First-principles data

Compound; Symmetry; System; Theory; Mean electron effective mass [electron masses]
BiSbTe3; Pmn21; sheet, 2 layers; HISS; 0.15
Au2 Ba1 S3 Se1 Sn1; P1; -; mBJ; 0.62